formula	symmetry	system	method	remark	average electron effective mass [m0]
K2NiF4-type Ba$_{2}$ZrO$_{4}$	-	+3% shear strain between [001] and [100]	HSE06	doubtful	0.53
YbFCl	P4/nmm	-	PBEsol	doubtful: two programs disagree under PBEsol	0.48
ZrSnSi$_{2}$O$_{8}$	I$\bar{4}$	+1.5% biaxial strain in the (001) plane	PBEsol	-	0.46
h-boron nitride	P6$_{3}$/mmc	-1.2% uniaxial strain along [1-100]	rev-vdW-DF2	-	0.52
C6H11F6N2P	P21/c	at 2 GPa	TASK	-	4.24
Ga$_{4}$Se$_{3}$S	P6$_{3}$mc	-	r2SCAN+D3(BJ)	doubtful	0.18
Pb$_{3}$Mg$_{2}$Se$_{2}$Te$_{3}$	R3m	-	r2SCAN	doubtful	0.22
CdGa$_{2}$AsPO$_{7}$	R3	-	PBEsol	-	0.73
Ba2SrSn2O7	I4/mmm	at 15 GPa	MS-PBEl	-	0.39
alpha-zinc pyrovanadate	-	-	PBEsol	doubtful	2.50
NaGeBiTe$_{3}$	P3m1	+1% uniaxial strain along [0001]	SCAN	-	0.18
Ag2CdSiSe2Te2	Cm	-	r2SCAN	-	0.10
Cs$_{3}$KAg$_{2}$As$_{2}$	Pm	-	r2SCAN	-	0.42
CaPb$_{2}$Hf$_{3}$O$_{9}$	Cmmm	at 1.5 GPa	r2SCAN	-	0.58
Ag$_{2}$BiSbS$_{2}$Cl$_{4}$	Amm2	-	PBEsol+D3(BJ)	-	0.36
C$_{4}$H$_{9}$N$_{5}$	C2/c	-0.5% biaxial strain in the (001) plane	r2SCAN	-	4.08
Mn2GeSe4	I-42m	-2.4% uniaxial strain along [001]	r2SCAN	doubtful: it relaxed to a cell whose proportions differ from the given one's by over 8%	0.90
InGaSe2	P3m1	-	HSEsol	-	0.13
CoRh$_{3}$As$_{4}$S$_{4}$	R3	-	r2SCAN	-	0.55
C$_{12}$H$_{12}$N$_{2}$Te$_{2}$	P$\bar{1}$	-	rVV10	-	0.91
lithium barium orthosilicate	I$\bar{4}$2m	+2% biaxial strain in the (100) plane	TASK	-	0.79
HfMo$_{2}$S$_{8}$	P$\bar{3}$m1	-	MVS	-	0.73
antimony pentachloride	P2$_{1}$/c	at 2 GPa	rVV10	-	0.62
Pb$_{4}$SbBr$_{5}$	C2/m	on the lattice of Ba4SbBr5	HSE06	-	0.52
BaBi$_{2}$In$_{2}$O$_{7}$	R32	-	r2SCAN	-	1.19
CsTiSe$_{2}$	C2/c	-1% biaxial strain in the (100) plane	PBEsol	doubtful: the gap is so narrow that the bands may be inverted	2.01
CCl3F3Si	C2/m	-	LDA	-	1.22
Rb$_{2}$CaMgSb$_{2}$	P$\bar{4}$m2	-	PBEsol+D3	-	0.15
RbAlS$_{2}$	C2/c	-	r2SCAN+D3(BJ)	-	0.34
C$_{8}$H$_{9}$NSe	P$\bar{1}$	-	rVV10	-	1.51
C4H10	P21/c	at 2 GPa	GLLB-SC	doubtful	1.75
Mg$_{3}$Al$_{2}$SiO$_{8}$	Cm	+0.5% biaxial strain in the (010) plane	PBEsol	-	0.35